Formula, Space group, System, Method, Remark, Result
Ti4RuAg(110) surface, "P4/mmm, No. 123", film 4.2 angstroms in thickness, DFT-r2SCAN, -, nearest-neighbor distance averaged over all atoms 2.577 Å; film thickness (nucleus to nucleus) 2.003 Å; shortest interatomic distance 2.466 Å
IrAl2, P-62m, -, PET-OMAD-S (machine-learned potential), -, lowest optical phonon frequency at Γ (imaginary shown as negative) 80.52 cm⁻¹
RuZn2Si, -, "(10-10) film, thickness ≈ 10 Å, indices referred to the ordered cell, Fe substituted for the outermost Ru", BEEF-vdW, -, magnetic moment 0.13 μB/atom
Pt2AgSe4, "I41/amd, No. 141", "N_Se defect, 1 out of 16", DFT-PBEsol, -, a 7.456 Å; cell length c 10.56 Å; avg. dopant–NN distance (4 neighbors) 2.158 Å; relative change in volume per atom -3.756 %
Sr2GeO4, Ama2, "La substituting for Sr (15-fold site), 1 in 8", DFT-r2SCAN, -, net magnetic moment of the simulation cell (spin only) 1 μB; maximum atom-resolved spin moment 0.173 μB
Pd6Sb2P(10-10) surface, "P-62m, No. 189", film 12.0 angstroms in thickness, HSEsol, -, "near-Fermi-level density of states (DOS, window half-width ≈ 0.2 eV) 0.354 states/eV per atom"
ScIn4AlN6, C2, "neutral N vacancy (next to 3 In and 1 Sc), 36-atom cell, from the pure elements", MS1, doubtful: it includes the strain energy of another functional's geometry, defect formation enthalpy ΔH_f 1.72 eV
GeSi3C, "Cm, No. 8", -, DFT-PBEsol, -, "near-Fermi-level density of states (DOS, window half-width ≈ 0.4 eV) 0.143 states/eV per atom"
V2GaC, "R3m, No. 160", -, TM, doubtful: it includes the strain energy of another functional's geometry, ΔE_f -0.61 eV/atom
SrPd2Zn, C2/m, "neutral Zn-on-Pd antisite, 36-atom cell, from the pure elements", DFT-r2SCAN, -, defect formation enthalpy ΔH_f 0.82 eV
Na3CrSiCO7, "P21/m, No. 11", -, PET-OMat-S+D3(BJ) (machine-learned potential), -, bulk modulus B_0 79 GPa
Rb3Na2AuSb2, R-3m, "(11-20) surface, 11.5 Å film", HISS, -, calculated electronic band gap 1.03 eV
Mg3Rh3In, "R-3m, No. 166", -, DFT-PBEsol, -, bulk modulus B_0 114 GPa
Sc2Se, "P63/mmc, No. 194", "Cl_Se defect, 1 out of 8", DFT-r2SCAN, -, "near-Fermi-level density of states (DOS, window half-width ≈ 0.4 eV) 1.255 states/eV per atom"
Sr3Cu4Al2, "C2/m, No. 12", -, DFT-r2SCAN, -, ΔE_f -0.20 eV/atom
BaV2F12, "P1, No. 1", "sheet, 2 monolayers", r2SCAN+D3(BJ), -, calculated lowest direct bandgap 3.494 eV